Simulation summary

aqueous Si–N bond cleavage in Si(NH₂)(OH)₂-NH₂ (Si3N4 cluster model) by H2O with the assistance of NH₃ (explicit solvation by 3 further H2O, 1 mol dm⁻³ etchant, by an associative mechanism) was studied in ωB97M-V/SMD//B3LYP-D4 (remark: this method missed its lab check; ωB97M-V's Si-N barriers are far below those from measured etch rates), where its Gibbs free energy barrier at 25 °C (largest rise from the reactants or any preceding minimum) equals 51.5 kJ/mol, its log10 of the pseudo-first-order Eyring rate constant per bond in s⁻¹ at 25 °C and 1 mol/L etchant equals 3.8 and its Eyring log(k2/M⁻¹ s⁻¹) per bond at 25 °C and infinite dilution equals 3.8.
the reaction of H₃PO₄ with ScCl₂(H₂O)–OSc(OH)₂(H₂O) (model compound for Sc₂O₃) that cleaves the Sc–O linkage in aqueous solution (3 added explicit waters, c(etchant) = 1 mol/L, via initial addition of the new group to the metal) was studied in LC-ωPBE-D3(BJ)/SMD//B3LYP-D4 (remark: this method missed its lab check; the metal has fewer neighbors than in many solids, so may react far more easily than its film; the metal may hold too few waters; ωB97M-V's barriers on metals are below measured ones; forms with a further bridge, which can be much lower, were left out), where its Gibbs free energy barrier at 25 °C (largest rise from the reactants or any preceding minimum) equals 44.3 kJ/mol and its log10 of the pseudo-first-order Eyring rate constant per bond in s⁻¹ at 25 °C and 1 mol/L etchant equals 5.0.
the aqueous cleavage of the Al-O bond of AlCl2(H2O)-OAl(OH)2(H2O) (a cluster model of Al2O3) by OH⁻ (3 further explicit waters, etchant at 1 mol/L, hydrolysis) was studied in r2SCAN-D4/SMD//B3LYP-D4 (remark: this method missed its lab check; the metal has fewer neighbors than in many solids, so may react far more easily than its film; the metal may hold too few waters; ωB97M-V's barriers on metals are below measured ones; forms with a further bridge, which can be much lower, were left out), where its Gibbs free energy barrier at 25 °C (largest rise from the reactants or any preceding minimum) equals 23.1 kJ/mol and its log10 of the pseudo-first-order Eyring rate constant per bond in s⁻¹ at 25 °C and 1 mol/L etchant equals 8.8.
Within ωB97M-V/C-PCM//B3LYP-D4, MoO₂(OH)–OMoO₂OH + H₃O⁺(aq) (Mo–O acid hydrolysis, MoO₃ cluster model) (hydrolysis route, +1 explicit H2O, 1 M etchant) (remark: this method missed its lab check; rough, as its top isn't a saddle; the metal has fewer neighbors than in many solids, so may react far more easily than its film; the metal may hold too few waters; with so few waters the barrier may be far off; ωB97M-V's barriers on metals are below measured ones; forms with a further bridge, which can be much lower, were left out) is found to have a Gibbs free energy barrier at 25 °C (largest rise from the reactants or any preceding minimum) of 72.1 kJ/mol and a log10 of the pseudo-first-order Eyring rate constant per bond in s⁻¹ at 25 °C and 1 mol/L etchant of 0.2.